Simulation summary

1. isolated system of one neutral arsenic atom and one neutral rhenium atom, lowest-energy state found, classical scattering from the repulsive branch, Re incident on As at rest, as a function of laboratory energy: scalar-relativistic r2SCAN (remark: not checked against measurements) nuclear stopping cross section (at 349 eV) 671 eV Å², nuclear stopping cross section (at 1046 eV) 1290 eV Å², nuclear stopping cross section (at 3485 eV) 2430 eV Å², nuclear stopping cross section (at 10456 eV) 4110 eV Å²
2. isolated system of one neutral iron atom and one neutral gallium atom, lowest-energy state found, classical scattering from the repulsive branch, Ga incident on Fe at rest, as a function of laboratory energy: scalar-relativistic r2SCAN (remark: not checked against measurements) nuclear stopping cross section (at 225 eV) 392 eV Å², nuclear stopping cross section (at 675 eV) 727 eV Å², nuclear stopping cross section (at 2249 eV) 1260 eV Å², nuclear stopping cross section (at 6746 eV) 1950 eV Å²
3. Ru–Ru pair (neutral atoms, isolated), lowest electronic state found, classical scattering by the repulsive part of the potential, Ru striking Ru at rest, by laboratory energy: scalar-relativistic r2SCAN (remark: not checked against measurements) nuclear stopping cross section (at 200 eV) 441 eV Å², nuclear stopping cross section (at 600 eV) 898 eV Å², nuclear stopping cross section (at 2000 eV) 1780 eV Å², nuclear stopping cross section (at 6000 eV) 2900 eV Å²
4. isolated system of one neutral argon atom and one neutral molybdenum atom, lowest-energy state found, classical scattering from the repulsive branch, Mo incident on Ar at rest, as a function of laboratory energy: scalar-relativistic r2SCAN (remark: not checked against measurements) nuclear stopping cross section (at 340 eV) 578 eV Å², nuclear stopping cross section (at 1021 eV) 1040 eV Å², nuclear stopping cross section (at 3402 eV) 1780 eV Å², nuclear stopping cross section (at 10206 eV) 2570 eV Å²
5. isolated system of one neutral rhodium atom and one neutral palladium atom, lowest-energy state found, classical scattering from the repulsive branch, Rh incident on Pd at rest, as a function of laboratory energy: scalar-relativistic r2SCAN (remark: not checked against measurements) nuclear stopping cross section (at 197 eV) 466 eV Å², nuclear stopping cross section (at 590 eV) 914 eV Å², nuclear stopping cross section (at 1967 eV) 1790 eV Å², nuclear stopping cross section (at 5901 eV) 2960 eV Å²
6. isolated system of one neutral rhenium atom and one neutral lead atom, lowest-energy state found, classical scattering from the repulsive branch, Pb incident on Re at rest, as a function of laboratory energy: scalar-relativistic r2SCAN (remark: not checked against measurements) nuclear stopping cross section (at 211 eV) 636 eV Å², nuclear stopping cross section (at 634 eV) 1250 eV Å², nuclear stopping cross section (at 2113 eV) 2440 eV Å², nuclear stopping cross section (at 6338 eV) 4270 eV Å²
7. an isolated pair of neutral Cd and Sn atoms, lowest electronic state found, classical scattering by the repulsive part of the potential, Cd striking Sn at rest, by laboratory energy: scalar-relativistic r2SCAN (remark: not checked against measurements) nuclear stopping cross section (at 195 eV) 529 eV Å², nuclear stopping cross section (at 584 eV) 1040 eV Å², nuclear stopping cross section (at 1947 eV) 1940 eV Å², nuclear stopping cross section (at 5841 eV) 3170 eV Å²
8. isolated system of one neutral copper atom and one neutral silver atom, lowest-energy state found, classical scattering from the repulsive branch, Cu incident on Ag at rest, as a function of laboratory energy: scalar-relativistic r2SCAN (remark: not checked against measurements) nuclear stopping cross section (at 159 eV) 314 eV Å², nuclear stopping cross section (at 477 eV) 593 eV Å², nuclear stopping cross section (at 1589 eV) 1070 eV Å², nuclear stopping cross section (at 4767 eV) 1750 eV Å²
9. isolated system of one neutral chlorine atom and one neutral ruthenium atom, lowest-energy state found, classical scattering from the repulsive branch, Cl incident on Ru at rest, as a function of laboratory energy: scalar-relativistic r2SCAN (remark: not checked against measurements) nuclear stopping cross section (at 135 eV) 193 eV Å², nuclear stopping cross section (at 405 eV) 367 eV Å², nuclear stopping cross section (at 1351 eV) 643 eV Å², nuclear stopping cross section (at 4052 eV) 937 eV Å²
10. isolated system of one neutral magnesium atom and one neutral copper atom, lowest-energy state found, classical scattering from the repulsive branch, Mg incident on Cu at rest, as a function of laboratory energy: scalar-relativistic r2SCAN (remark: not checked against measurements) nuclear stopping cross section (at 138 eV) 155 eV Å², nuclear stopping cross section (at 415 eV) 278 eV Å², nuclear stopping cross section (at 1382 eV) 443 eV Å², nuclear stopping cross section (at 4147 eV) 609 eV Å²
11. isolated system of one neutral silver atom and one neutral cadmium atom, lowest-energy state found, classical scattering from the repulsive branch, Cd incident on Ag at rest, as a function of laboratory energy: scalar-relativistic r2SCAN (remark: not checked against measurements) nuclear stopping cross section (at 204 eV) 548 eV Å², nuclear stopping cross section (at 613 eV) 1050 eV Å², nuclear stopping cross section (at 2042 eV) 1950 eV Å², nuclear stopping cross section (at 6126 eV) 3220 eV Å²
12. an isolated pair of neutral K and Fe atoms, lowest electronic state found, classical scattering by the repulsive part of the potential, Fe striking K at rest, by laboratory energy: scalar-relativistic r2SCAN (remark: not checked against measurements) nuclear stopping cross section (at 243 eV) 360 eV Å², nuclear stopping cross section (at 728 eV) 637 eV Å², nuclear stopping cross section (at 2428 eV) 1140 eV Å², nuclear stopping cross section (at 7285 eV) 1630 eV Å²
13. an isolated pair of neutral Be and Ti atoms, lowest electronic state found, classical scattering by the repulsive part of the potential, Be striking Ti at rest, by laboratory energy: scalar-relativistic r2SCAN (remark: not checked against measurements) nuclear stopping cross section (at 119 eV) 55.9 eV Å², nuclear stopping cross section (at 356 eV) 85.7 eV Å², nuclear stopping cross section (at 1188 eV) 114 eV Å², nuclear stopping cross section (at 3565 eV) 128 eV Å²
14. isolated system of one neutral ruthenium atom and one neutral cadmium atom, lowest-energy state found, classical scattering from the repulsive branch, Ru incident on Cd at rest, as a function of laboratory energy: scalar-relativistic r2SCAN (remark: not checked against measurements) nuclear stopping cross section (at 190 eV) 484 eV Å², nuclear stopping cross section (at 570 eV) 921 eV Å², nuclear stopping cross section (at 1899 eV) 1750 eV Å², nuclear stopping cross section (at 5697 eV) 2890 eV Å²
15. isolated system of one neutral palladium atom and one neutral tin atom, lowest-energy state found, classical scattering from the repulsive branch, Pd incident on Sn at rest, as a function of laboratory energy: scalar-relativistic r2SCAN (remark: not checked against measurements) nuclear stopping cross section (at 190 eV) 502 eV Å², nuclear stopping cross section (at 569 eV) 983 eV Å², nuclear stopping cross section (at 1896 eV) 1830 eV Å², nuclear stopping cross section (at 5689 eV) 3010 eV Å²
16. isolated system of one neutral rhodium atom and one neutral rhenium atom, lowest-energy state found, classical scattering from the repulsive branch, Re incident on Rh at rest, as a function of laboratory energy: scalar-relativistic r2SCAN (remark: not checked against measurements) nuclear stopping cross section (at 281 eV) 617 eV Å², nuclear stopping cross section (at 843 eV) 1270 eV Å², nuclear stopping cross section (at 2809 eV) 2540 eV Å², nuclear stopping cross section (at 8428 eV) 4320 eV Å²
17. an isolated pair of neutral Mg and Si atoms, lowest electronic state found, classical scattering by the repulsive part of the potential, Si striking Mg at rest, by laboratory energy: scalar-relativistic r2SCAN (remark: not checked against measurements) nuclear stopping cross section (at 216 eV) 272 eV Å², nuclear stopping cross section (at 647 eV) 442 eV Å², nuclear stopping cross section (at 2156 eV) 647 eV Å², nuclear stopping cross section (at 6467 eV) 764 eV Å²
18. isolated system of one neutral yttrium atom and one neutral molybdenum atom, lowest-energy state found, classical scattering from the repulsive branch, Mo incident on Y at rest, as a function of laboratory energy: scalar-relativistic r2SCAN (remark: not checked against measurements) nuclear stopping cross section (at 208 eV) 482 eV Å², nuclear stopping cross section (at 624 eV) 946 eV Å², nuclear stopping cross section (at 2079 eV) 1760 eV Å², nuclear stopping cross section (at 6238 eV) 2740 eV Å²
19. isolated system of one neutral argon atom and one neutral cadmium atom, lowest-energy state found, classical scattering from the repulsive branch, Cd incident on Ar at rest, as a function of laboratory energy: scalar-relativistic r2SCAN (remark: not checked against measurements) nuclear stopping cross section (at 381 eV) 626 eV Å², nuclear stopping cross section (at 1144 eV) 1110 eV Å², nuclear stopping cross section (at 3814 eV) 1980 eV Å²
20. isolated system of one neutral carbon atom and one neutral bromine atom, lowest-energy state found, classical scattering from the repulsive branch, C incident on Br at rest, as a function of laboratory energy: scalar-relativistic r2SCAN (remark: not checked against measurements) nuclear stopping cross section (at 115 eV) 64.4 eV Å², nuclear stopping cross section (at 345 eV) 107 eV Å², nuclear stopping cross section (at 1150 eV) 160 eV Å², nuclear stopping cross section (at 3451 eV) 203 eV Å²
21. isolated system of one neutral helium atom and one neutral lanthanum atom, lowest-energy state found, classical scattering from the repulsive branch, La incident on He at rest, as a function of laboratory energy: scalar-relativistic r2SCAN (remark: not checked against measurements) nuclear stopping cross section (at 3570 eV) 380 eV Å², nuclear stopping cross section (at 10711 eV) 576 eV Å², nuclear stopping cross section (at 35704 eV) 763 eV Å², nuclear stopping cross section (at 107111 eV) 864 eV Å²
22. an isolated pair of neutral Al and Cu atoms, lowest electronic state found, classical scattering by the repulsive part of the potential, Al striking Cu at rest, by laboratory energy: scalar-relativistic r2SCAN (remark: not checked against measurements) nuclear stopping cross section (at 142 eV) 169 eV Å², nuclear stopping cross section (at 427 eV) 307 eV Å², nuclear stopping cross section (at 1425 eV) 502 eV Å², nuclear stopping cross section (at 4274 eV) 694 eV Å²
23. an isolated pair of neutral Si and Ge atoms, lowest electronic state found, classical scattering by the repulsive part of the potential, Si striking Ge at rest, by laboratory energy: scalar-relativistic r2SCAN (remark: not checked against measurements) nuclear stopping cross section (at 139 eV) 174 eV Å², nuclear stopping cross section (at 416 eV) 306 eV Å², nuclear stopping cross section (at 1387 eV) 524 eV Å², nuclear stopping cross section (at 4160 eV) 730 eV Å²
24. isolated system of one neutral selenium atom and one neutral tin atom, lowest-energy state found, classical scattering from the repulsive branch, Sn incident on Se at rest, as a function of laboratory energy: scalar-relativistic r2SCAN (remark: not checked against measurements) nuclear stopping cross section (at 250 eV) 572 eV Å², nuclear stopping cross section (at 751 eV) 1100 eV Å², nuclear stopping cross section (at 2503 eV) 2060 eV Å², nuclear stopping cross section (at 7510 eV) 3220 eV Å²
25. isolated system of one neutral magnesium atom and one neutral mercury atom, lowest-energy state found, classical scattering from the repulsive branch, Mg incident on Hg at rest, as a function of laboratory energy: scalar-relativistic r2SCAN (remark: not checked against measurements) nuclear stopping cross section (at 112 eV) 87.5 eV Å², nuclear stopping cross section (at 336 eV) 158 eV Å², nuclear stopping cross section (at 1121 eV) 270 eV Å², nuclear stopping cross section (at 3363 eV) 404 eV Å²
26. isolated system of one neutral oxygen atom and one neutral rubidium atom, lowest-energy state found, classical scattering from the repulsive branch, O incident on Rb at rest, as a function of laboratory energy: scalar-relativistic r2SCAN (remark: not checked against measurements) nuclear stopping cross section (at 119 eV) 82.7 eV Å², nuclear stopping cross section (at 356 eV) 150 eV Å², nuclear stopping cross section (at 1187 eV) 239 eV Å², nuclear stopping cross section (at 3562 eV) 317 eV Å²
27. isolated system of one neutral carbon atom and one neutral chromium atom, lowest-energy state found, classical scattering from the repulsive branch, C incident on Cr at rest, as a function of laboratory energy: scalar-relativistic r2SCAN (remark: not checked against measurements) nuclear stopping cross section (at 123 eV) 68.8 eV Å², nuclear stopping cross section (at 369 eV) 121 eV Å², nuclear stopping cross section (at 1231 eV) 181 eV Å², nuclear stopping cross section (at 3693 eV) 219 eV Å²
28. an isolated pair of neutral P and Sr atoms, lowest electronic state found, classical scattering by the repulsive part of the potential, Sr striking P at rest, by laboratory energy: scalar-relativistic r2SCAN (remark: not checked against measurements) nuclear stopping cross section (at 383 eV) 595 eV Å², nuclear stopping cross section (at 1149 eV) 1040 eV Å², nuclear stopping cross section (at 3829 eV) 1630 eV Å², nuclear stopping cross section (at 11487 eV) 2310 eV Å²
29. isolated system of one neutral calcium atom and one neutral antimony atom, lowest-energy state found, classical scattering from the repulsive branch, Ca incident on Sb at rest, as a function of laboratory energy: scalar-relativistic r2SCAN (remark: not checked against measurements) nuclear stopping cross section (at 133 eV) 238 eV Å², nuclear stopping cross section (at 399 eV) 422 eV Å², nuclear stopping cross section (at 1329 eV) 712 eV Å², nuclear stopping cross section (at 3987 eV) 1060 eV Å²
30. isolated system of one neutral iron atom and one neutral lead atom, lowest-energy state found, classical scattering from the repulsive branch, Fe incident on Pb at rest, as a function of laboratory energy: scalar-relativistic r2SCAN (remark: not checked against measurements) nuclear stopping cross section (at 127 eV) 204 eV Å², nuclear stopping cross section (at 381 eV) 384 eV Å², nuclear stopping cross section (at 1270 eV) 707 eV Å², nuclear stopping cross section (at 3809 eV) 1170 eV Å²
31. isolated system of one neutral calcium atom and one neutral gold atom, lowest-energy state found, classical scattering from the repulsive branch, Ca incident on Au at rest, as a function of laboratory energy: scalar-relativistic r2SCAN (remark: not checked against measurements) nuclear stopping cross section (at 120 eV) 148 eV Å², nuclear stopping cross section (at 361 eV) 281 eV Å², nuclear stopping cross section (at 1203 eV) 522 eV Å², nuclear stopping cross section (at 3610 eV) 824 eV Å²
32. isolated system of one neutral carbon atom and one neutral thallium atom, lowest-energy state found, classical scattering from the repulsive branch, Tl incident on C at rest, as a function of laboratory energy: scalar-relativistic r2SCAN (remark: not checked against measurements) nuclear stopping cross section (at 1802 eV) 554 eV Å², nuclear stopping cross section (at 5405 eV) 982 eV Å², nuclear stopping cross section (at 18016 eV) 1640 eV Å², nuclear stopping cross section (at 54048 eV) 2280 eV Å²